First-principles data

formula, symmetry, case, method, remark, total magnetic moment per atom [μB per atom], experiment
double perovskite Sr₂CaIrO₆, -, -, LDA, not the ground state, 0.23, -
trigonal Fe₂Pt, #164, P = 10 GPa, PBEsol, -, 1.99, -
orthorhombic IrNi₄, #71, -, PBEsol, -, 0.33, -
Ni8AgAu, P2/m, -, MGGAC, -, 0.60, -
cubic Fe₄CoRh, #216, -, TPSS, -, 1.92, -
cubic LaCeMn₂Al₆, #225, -, PBEsol+SOC, -, 0.06, -
tetragonal Mn₅Fe₂Co₃, #123, -2% biaxial strain parallel to (100), PBEsol, -, 1.77, -
hexagonal TaW₄CrN₆, #187, -, PBEsol, -, 0.04, -
full-Heusler TiFe₂Si, -, keeping the TiFe₂Ge lattice, AM05, -, 0.00, -
monoclinic iron monosilicide (FeSi), #14, "+1.6% strain along [100], no Poisson relaxation", PBEsol, -, 0.39, "unstrained FeSi (phase not stated): saturation moment per atom = 0.1 μB (5 K, disordered alloy, per Fe atom, magnetisation measurements)"
tetragonal GeV₂C₂Sn, #119, -, PBEsol, -, 0.53, -
hexagonal Co₃Pd, #194, in the ferromagnetic phase, r2SCAN, -, 1.48, -
FeCo3Pd, P-1, "+1.5% uniaxial strain along [010], other dimensions held", PBEsol, -, 1.60, -
orthorhombic copper(II) metavanadate (CuV₂O₆), #38, -, OFR2, -, 0.11, -
Hf2MnFeIr2Al2, P-4m2, -, HSE06, "doubtful: the run may have ended in a false, metastable or unconverged electronic or spin state", 0.12, -
Fe4Pt3Ni, Pmmm, on the lattice of Fe4Co3Ni, PBEsol, -, 1.46, -
RuCoNi2, Imm2, -, r2SCAN, -, 1.01, -
rhombohedral Pb₂CoTeO₆, #148, under uniaxial strain of +3.6% in the [0001] direction, PBEsol, -, 0.30, -
rhombohedral barium hexafluoroiridate(IV) (BaIrF₆), #166, -, vdW-DF, -, 0.12, -
rhombohedral VSnNbS₆, #146, -, r²SCAN+D3(BJ), -, 0.14, -
orthorhombic Co₃PdPtNi₃, #69, -, PBEsol, -, 1.03, -
orthorhombic Ta₃Nb₂Fe, #65, "AFM, alternating (110) planes", HSE06, -, 0.00, -
trigonal W₂ReTe₄Se₂, #156, -, LDA, doubtful, 0.00, -
tetragonal Co₂Pt₂PdNi, #99, -, PBEsol+SOC, -, 0.89, -
tetragonal ZrFe₂In, #123, -, r²SCAN+SOC, -, 0.76, -
ErLa2O4Cl, P4/mmm, -, SOGGA, not the ground state, 0.38, -
tetragonal MnIn, #123, -, WC, -, 1.67, -
tetragonal CaCrRh₂, #123, -, LDA, -, 0.40, -
L12 FePt3, Pm-3m, -, PBEsol+SOC, not the ground state, 1.06, "FePt3 (disordered fcc, Fm-3m): saturation moment per atom = 1 μB (disordered by cold working, low temperature)"
tetragonal FePd₆Sb, #123, -1.5% biaxial strain parallel to (001), LDA, -, 0.55, -
rhombohedral NaFeO₃, #148, -, HSE06, -, 0.00, -
MnNi10, C2/m, +3.6% uniaxial strain along [010], PBEsol, -, 0.83, -